## a free-standing (011) film of 8 cation layers cut from polar orthorhombic (Pca21) HfO2, polar axis c, at +3% biaxial strain, with 1 × (OH⁻ added on the positive face and H⁺ added on the negative face) per 39 Å² cell
r2SCAN+rVV10 results
remark: not checked against measurements
interlayer spacing between cation layers 1 and 2 (numbered from the positively polarized surface): 1.322 Å
interlayer spacing between cation layers 2 and 3 (numbered from the positively polarized surface): 1.949 Å
interlayer spacing between cation layers 3 and 4 (numbered from the positively polarized surface): 1.663 Å
interlayer spacing between cation layers 4 and 5 (numbered from the positively polarized surface): 1.806 Å
interlayer spacing between cation layers 5 and 6 (numbered from the positively polarized surface): 1.669 Å
interlayer spacing between cation layers 6 and 7 (numbered from the positively polarized surface): 1.862 Å

## vacuum-separated ZrO2 (001) slab containing 6 cation planes and constructed from the tetragonal structure (space group P42/nmc), indexed on a 3.6 × 3.6 × 5.2 Å cell, with 1 NH3 taken up on each face per 26 Å² cell
r2SCAN+rVV10 results
remark: not checked against measurements; the film left that phase as it relaxed, and what it became depends on the search; sensitive to the arrangement of H
interplanar spacing of cation planes 1 and 2, indexed from the surface with the higher vacuum energy level: 2.636 Å
interplanar spacing of cation planes 2 and 3, indexed from the surface with the higher vacuum energy level: 2.643 Å
interplanar spacing of cation planes 3 and 4, indexed from the surface with the higher vacuum energy level: 2.640 Å
interplanar spacing of cation planes 4 and 5, indexed from the surface with the higher vacuum energy level: 2.644 Å
interplanar spacing of cation planes 5 and 6, indexed from the surface with the higher vacuum energy level: 2.627 Å

## free-standing Hf0.5Zr0.5O2 slab (parent phase: monoclinic P21/c, orientation: (111), cation layers: 5), Hf and Zr in alternate planes, in-plane lattice relaxed, with areas as cut, bare
r2SCAN+rVV10 results
remark: not checked against measurements
separation of cation layers 1 and 2 (layer 1 outermost, mean of the two faces): 2.846 Å
separation of cation layers 2 and 3 (layer 1 outermost, mean of the two faces): 2.865 Å